First-principles data

formula, case, method, remark, result
"O vacancy next to 2 substitutional N on 2 neighboring O sites, near the interface of amorphous Al2O3 on amorphous InGaZnO4", 5.1 angstroms inside the Al2O3 (amorphous) from interface 1, r²SCAN, one site in one model; shallow levels aren't counted; the defect moves or rebonds away from this site; includes a wider rearrangement of the stack; a more oxidized form may be more stable, most stable defect charge state with the Fermi energy at the amorphous InGaZnO4 valence-band edge 6 e
C substituting for O near the a-SiO2/a-InGaZnO4 interface, 5.4 angstroms inside the InGaZnO4 (amorphous) from interface 1, HSE06, one site in one model; shallow levels aren't counted; includes a wider rearrangement of the stack; a lower state of another sort isn't counted; its depth differs with its charge, most stable defect charge state with the Fermi energy at the amorphous InGaZnO4 valence-band edge 6 e; equilibrium charge state at EF = EC in a-InGaZnO4 4 e
C substituting for O near the a-HfO2/a-InGaZnO4 interface, 1.0 angstroms inside the InGaZnO4 (amorphous) from interface 2, HISS, one site in one model; shallow levels aren't counted; includes a wider rearrangement of the stack, most stable defect charge state with the Fermi energy at the amorphous InGaZnO4 valence-band edge 6 e; equilibrium charge state at EF = EC in a-InGaZnO4 4 e